When a Ga vacancy with added 3 H near the interface of amorphous SiO2 on amorphous InGaZnO4 (model 2) (2.4 Å into the amorphous InGaZnO4 from interface 1) is calculated with TASK (remark: one site in one model; a metastable level in HSE06; the glass itself may hold the carrier; includes a wider rearrangement of the stack; the same calculation in HSE06 missed its lab check), the +2/+1 CTL referenced to the VBM of amorphous InGaZnO4 is 0.62 eV.
When defect complex of an oxygen vacancy and an added nitrogen atom near the a-Al2O3/a-InGaZnO4 heterointerface (2.0 Å into the amorphous Al2O3 from interface 2) is calculated with DFT-HSE06 (remark: one site in one model; one charge is only metastable; the glass itself may hold the carrier; this method missed its lab check), the 0/-1 CTL referenced to the VBM of amorphous InGaZnO4 is 2.67 eV.